First-principles data

formula	case	functional	remark	result
Zr substituting for Cu at the coincidence interface of Al-terminated θ-CuAl2(001) with two sheets of graphene	one solute atom per 1.08 nm², matched at 3:20 surface cells, rotated by 15°, graphene strained by 3.5% and -0.4%	r2SCAN+rVV10	the same calculation in r2SCAN missed its lab check; an idealized interface, with no sites tried inside the graphene; a lower, rearranged form isn't counted	free-surface minus interface segregation energy per solute atom (Rice-Wang, negative = embrittling), with the solute on the CuAl₂ fracture surface -0.16 eV; ΔW_sep/A, solute on the CuAl₂ fracture surface -0.02 J m⁻²
Sc at the symmetric Σ7 [1̄11] tilt grain boundary on the (321) plane in bcc Mo	one solute atom per 0.93 nm²	PBEsol	only its sign in r2SCAN was checked against measurements	Rice-Wang ΔW_sep per solute, most favorable free-surface site on either side of the fracture (< 0 embrittling) -0.59 eV
Ti segregant at the N-terminated Rh(111)/WC-type TaN(0001) coincidence interface	one solute atom per 1.00 nm², matched at 16:13 surface cells, rotated by 13.9°, TaN strained by 1.5% and 1.5%	PBEsol	the same calculation in r2SCAN missed its lab check; an idealized interface, with no sites tried inside the TaN; the fracture surfaces are metastable	free-surface minus interface segregation energy per solute atom (Rice-Wang, negative = embrittling), with the solute on the TaN fracture surface -0.24 eV
interstitial C at the coincidence interface of B20 CoSi(001) with N-terminated TiN(111)	one solute atom per 1.15 nm², matched at 6:15 surface cells, rotated by 0°, TiN strained by 1.5% and -2.4%	PBEsol	the same calculation in r2SCAN missed its lab check; an idealized interface, with no sites tried inside the TiN; the interface was relaxed in a higher electronic state	free-surface minus interface segregation energy per solute atom (Rice-Wang, negative = embrittling), with the solute on the TiN fracture surface -0.53 eV
Pt at the coincidence interface of Mo(110) with Ti-terminated TiN(111)	one solute atom per 0.98 nm², matched at 14:13 surface cells, rotated by 0.8°, TiN strained by 0.2% and -2.7%	r²SCAN	this method missed its lab check; an idealized interface, with no sites tried inside the TiN	free-surface minus interface segregation energy per solute atom (Rice-Wang, negative = embrittling), with the solute on the TiN fracture surface -0.44 eV; ΔW_sep/A, solute on the TiN fracture surface -0.07 J m⁻²
In at the Cu(111)/β-Si₃N₄(0001) coincidence interface	one solute atom per 0.50 nm², matched at 9:1 surface cells, rotated by 0°, Si3N4 strained by -0.3% and -0.3%	r²SCAN	this method missed its lab check; an idealized interface, with no sites tried inside the Si3N4; the conductor would break within itself first; the fracture surfaces are metastable; holds only for this coverage, as the guest rebuilds the face; includes a transfer of charge that parted faces wouldn't have	free-surface minus interface segregation energy per solute atom (Rice-Wang, negative = embrittling), with the solute on the Si₃N₄ fracture surface -0.88 eV; ΔW_sep/A, solute on the Si₃N₄ fracture surface -0.28 J m⁻²
Al-segregated Ir(111)/TiN(001) coincidence interface	one solute atom per 1.02 nm², matched at 16:11 surface cells, rotated by 4.3°, TiN strained by 3.6% and 0.3%	PBEsol	the same calculation in r2SCAN missed its lab check; an idealized interface, with no sites tried inside the TiN	solute-induced change in the work of separation per solute atom in the Rice-Wang model, solute on the Ir side after fracture (negative = embrittling) -0.33 eV
interstitial F at the metastable form of the coincidence interface of Si-terminated NiSi2(111) with N-terminated TiN(111)	one solute atom per 0.88 nm², matched at 7:12 surface cells, rotated by 10.9°, TiN strained by -2.8% and -2.8%	RPBE	the same calculation in r2SCAN missed its lab check; an idealized interface, with no sites tried inside the TiN; the clean interface may be only metastable; the fracture surfaces are metastable; the conductor would break within itself first	free-surface minus interface segregation energy per solute atom (Rice-Wang, negative = embrittling), with the solute on the TiN fracture surface -1.78 eV
Ni solute at the coincidence interface between Ru(0001) and Ti(0001)	one solute atom per 1.01 nm², matched at 16:13 surface cells, rotated by 13.9°, Ti strained by 2.2% and 2.2%	r²SCAN	this method missed its lab check; an idealized interface, with no sites tried inside the Ti; the conductor would break within itself first	solute-induced change in the work of separation per solute atom in the Rice-Wang model, solute on the Ti side after fracture (negative = embrittling) 0.39 eV; change in work of separation per unit area (solute on the Ti fracture surface) 0.06 J m⁻²
Ti substituting for Mo at the coincidence interface of tetragonal MoSi2(110) with bcc Ta(110)	one solute atom per 1.06 nm², matched at 3:7 surface cells, rotated by 24.7°, Ta strained by 1.4% and -3.1%	r²SCAN	this method missed its lab check; an idealized interface, with no sites tried inside the Ta; the conductor would break within itself first	solute-induced change in the work of separation per solute atom in the Rice-Wang model, solute on the Ta side after fracture (negative = embrittling) 1.89 eV; change in work of separation per unit area (solute on the Ta fracture surface) 0.29 J m⁻²
titanium at the coherent heterophase boundary joining the (111) plane of iridium to the (0001) plane of ruthenium	one solute atom per 0.77 nm², matched at 1:1 surface cells, rotated by 0°, Ru strained by 0.5% and 0.5%	PBEsol	the same calculation in r2SCAN missed its lab check; an idealized interface, with no sites tried inside the Ru; the conductor would break within itself first	solute-induced change in the work of separation per solute atom in the Rice-Wang model, solute on the Ru side after fracture (negative = embrittling) 1.83 eV
Ti in place of Al at the Σ = 9 (221) symmetric tilt grain boundary (tilt axis [11̄0]) in CsCl-type RuAl	one solute atom per 0.80 nm²	RPBE	not checked against measurements; the fracture surfaces are metastable	Rice-Wang change in work of separation per solute atom, solute left in its as-cleaved position (negative if embrittling) 0.27 eV
Al substituting for Mo at the tetragonal MoSi₂(110)/Ta-terminated WC-type TaN(0001) coincidence interface	one solute atom per 0.71 nm², matched at 4:9 surface cells, rotated by 0.1°, TaN strained by 2.8% and 2.5%	r²SCAN	this method missed its lab check; an idealized interface, with no sites tried inside the TaN; the host has moments that may be an artifact; the conductor would break within itself first	free-surface minus interface segregation energy per solute atom (Rice-Wang, negative = embrittling), with the solute on the TaN fracture surface -0.70 eV; ΔW_sep/A, solute on the TaN fracture surface -0.16 J m⁻²
Ti on the W site at the (103)[010] symmetric tilt grain boundary in C11b WSi₂	one solute atom per 1.00 nm²	RPBE	not checked against measurements	Rice-Wang ΔW_sep per solute, most favorable free-surface site on either side of the fracture (< 0 embrittling) -0.65 eV
Ca at the coincidence interface of Cu(111) with Ru(0001)	one solute atom per 0.72 nm², matched at 13:12 surface cells, rotated by 16.1°, Ru strained by -2.7% and -2.7%	PBEsol	the same calculation in r2SCAN missed its lab check; an idealized interface, with no sites tried inside the Ru; the conductor would break within itself first	solute-induced change in the work of separation per solute atom in the Rice-Wang model, solute on the Ru side after fracture (negative = embrittling) -2.44 eV
B-for-Si substitution at the coincidence interface of Ru(0001) on tetragonal MoSi₂(110)	one solute atom per 1.24 nm², matched at 7:19 surface cells, rotated by 4.2°, Ru strained by 1.6% and 1.3%	PBEsol	the same calculation in r2SCAN missed its lab check; an idealized interface, with no sites tried inside the Ru; the conductor would break within itself first	solute-induced change in the work of separation per solute atom in the Rice-Wang model, solute on the Ru side after fracture (negative = embrittling) 0.22 eV
Ru substituting for Si at the (011) twin boundary in MnP-type NiSi	one solute atom per 0.66 nm²	PBEsol	not checked against measurements; may depend strongly on the coverage	Rice-Wang ΔW_sep per solute, most favorable free-surface site on either side of the fracture (< 0 embrittling) -0.37 eV
Si substituting for Al at the coincidence interface of IrAl(110) with Ta-terminated WC-type TaN(0001)	one solute atom per 1.14 nm², matched at 9:16 surface cells, rotated by 5.9°, TaN strained by -0.4% and -4.2%	r²SCAN	this method missed its lab check; an idealized interface, with no sites tried inside the TaN; the host has moments that may be an artifact; the conductor would break within itself first	free-surface minus interface segregation energy per solute atom (Rice-Wang, negative = embrittling), with the solute on the TaN fracture surface 2.48 eV; ΔW_sep/A, solute on the TaN fracture surface 0.35 J m⁻²
Ti substituting for Si at the coincidence interface of Si-terminated CoSi2(111) with Ti(0001)	one solute atom per 0.86 nm², matched at 7:12 surface cells, rotated by 10.9°, Ti strained by -2.2% and -2.2%	PBEsol	the same calculation in r2SCAN missed its lab check; an idealized interface, with no sites tried inside the Ti; the partner has distorted; the fracture surfaces are metastable; the interface was relaxed in a higher electronic state; the conductor would break within itself first	free-surface minus interface segregation energy per solute atom (Rice-Wang, negative = embrittling), with the solute on the CoSi₂ fracture surface 0.13 eV
zinc at the Σ19 (331)[11̄0] symmetric tilt grain boundary in face-centered cubic copper	one solute atom per 1.11 nm²	PBEsol	only its sign in r2SCAN was checked against measurements	Rice-Wang ΔW_sep per solute, most favorable free-surface site on either side of the fracture (< 0 embrittling) -0.24 eV
Ru(0001)/β-Si₃N₄(0001) CSL heterointerface containing Ge	one solute atom per 1.58 nm², matched at 25:3 surface cells, rotated by 30°, Si3N4 strained by 2.6% and 2.6%	RPBE	the same calculation in r2SCAN missed its lab check; an idealized interface, with no sites tried inside the Si3N4; the fracture surfaces are metastable	solute-induced change in the work of separation per solute atom in the Rice-Wang model, solute on the Ru side after fracture (negative = embrittling) -0.45 eV
H at the coincidence boundary between Cu (111) and hexagonal wurtzite AlN (0001̄) terminated by N	one solute atom per 0.72 nm², matched at 13:9 surface cells, rotated by 13.9°, AlN strained by -2.2% and -2.2%	PBEsol	the same calculation in r2SCAN missed its lab check; an idealized interface, with no sites tried inside the AlN; the cell's two interfaces act on each other across the thin layer; the fracture surfaces are metastable; the conductor would break within itself first; includes a transfer of charge that parted faces wouldn't have	free-surface minus interface segregation energy per solute atom (Rice-Wang, negative = embrittling), with the solute on the AlN fracture surface -2.20 eV
Mo on the Al site at the (112)[11̄0] symmetric tilt grain boundary in θ-CuAl₂	one solute atom per 0.83 nm²	RPBE	not checked against measurements; the fracture surfaces are metastable	Rice-Wang ΔW_sep per solute, most favorable free-surface site on either side of the fracture (< 0 embrittling) 0.20 eV
Ti at the coincidence interface of Cu(111) with two sheets of graphene	one solute atom per 0.66 nm², matched at 12:13 surface cells, rotated by 16.1°, graphene strained by -1.5% and -1.5%	r2SCAN+rVV10	the same calculation in r2SCAN missed its lab check; an idealized interface, with no sites tried inside the graphene	solute-induced change in the work of separation per solute atom in the Rice-Wang model, solute on the Cu side after fracture (negative = embrittling) 0.11 eV; change in work of separation per unit area (solute on the Cu fracture surface) 0.03 J m⁻²
Sn segregated at the Σ3 (111)[11̄0] symmetric tilt grain boundary in fcc Ir	one solute atom per 0.77 nm²	r²SCAN	only its sign was checked against measurements	Rice-Wang ΔW_sep per solute, most favorable free-surface site on either side of the fracture (< 0 embrittling) -1.99 eV; Δ(2γ_int), solute at its most stable site on either fracture surface -0.42 J m⁻²
Mo at the coincidence interface of Cu(111) with bcc Ta(110)	one solute atom per 0.78 nm², matched at 14:10 surface cells, rotated by 10.2°, Ta strained by 3.1% and -2.7%	r²SCAN	this method missed its lab check; an idealized interface, with no sites tried inside the Ta; the conductor would break within itself first	solute-induced change in the work of separation per solute atom in the Rice-Wang model, solute on the Ta side after fracture (negative = embrittling) 0.55 eV; change in work of separation per unit area (solute on the Ta fracture surface) 0.11 J m⁻²
Mg at the Cu(111)/B1-TaN(111) CSL interface (Ta termination)	one solute atom per 0.72 nm², matched at 13:9 surface cells, rotated by 13.9°, TaN strained by -2.3% and -2.3%	PBEsol	the same calculation in r2SCAN missed its lab check; an idealized interface, with no sites tried inside the TaN; the partner has distorted; the conductor would break within itself first	solute-induced change in the work of separation per solute atom in the Rice-Wang model, solute on the Cu side after fracture (negative = embrittling) -0.49 eV
Si_Al substitution at the metastable configuration of the coincidence-site-lattice interface between Al-terminated θ-CuAl₂(001) and Ta-terminated WC-type TaN(0001)	one solute atom per 1.08 nm², matched at 3:15 surface cells, rotated by 15°, TaN strained by 0.1% and -3.7%	r²SCAN	this method missed its lab check; an idealized interface, with no sites tried inside the TaN; the clean interface may be only metastable; the fracture surfaces are metastable; the host has moments that may be an artifact; the conductor would break within itself first	free-surface minus interface segregation energy per solute atom (Rice-Wang, negative = embrittling), with the solute on the TaN fracture surface -0.73 eV; ΔW_sep/A, solute on the TaN fracture surface -0.11 J m⁻²
S substituting for Sc at the coincidence interface of Al3Sc(111) with N-terminated wurtzite AlN(000-1)	one solute atom per 1.16 nm², matched at 4:13 surface cells, rotated by 13.9°, AlN strained by 3.2% and 3.2%	RPBE	the same calculation in r2SCAN missed its lab check; an idealized interface, with no sites tried inside the AlN; the conductor would break within itself first; the fracture surfaces are metastable	free-surface minus interface segregation energy per solute atom (Rice-Wang, negative = embrittling), with the solute on the Al₃Sc fracture surface -1.11 eV
P-for-Co substitution at the Σ11 (113)[11̄0] symmetric tilt grain boundary in cubic fluorite-type CoSi₂	one solute atom per 0.94 nm²	r²SCAN	not checked against measurements; the host has moments that may be an artifact; the fracture surfaces are metastable	Rice-Wang change in work of separation per solute atom, solute left in its as-cleaved position (negative if embrittling) -0.84 eV; Δ(2γ_int), solute left at its as-cleaved site -0.14 J m⁻²; surface segregation energy from a substitutional site in bulk CoSi₂, solute left at its as-cleaved site (negative if bound) -1.14 eV
interstitial N at the coincidence interface of Si-terminated CoSi2(111) with two sheets of graphene	one solute atom per 1.10 nm², matched at 3:7 surface cells, rotated by 10.9°, graphene strained by 0.1% and 0.1%	rev-vdW-DF2	the same calculation in r2SCAN missed its lab check; an idealized interface, with no sites tried inside the graphene	free-surface minus interface segregation energy per solute atom (Rice-Wang, negative = embrittling), with the solute on the CoSi₂ fracture surface -0.01 eV
Mg at the Rh(111)/β-Si₃N₄(0001) coincidence interface	one solute atom per 1.56 nm², matched at 25:3 surface cells, rotated by 30°, Si3N4 strained by 2% and 2%	PBEsol	the same calculation in r2SCAN missed its lab check; an idealized interface, with no sites tried inside the Si3N4; the fracture surfaces are metastable; includes a transfer of charge that parted faces wouldn't have	free-surface minus interface segregation energy per solute atom (Rice-Wang, negative = embrittling), with the solute on the Si₃N₄ fracture surface 0.13 eV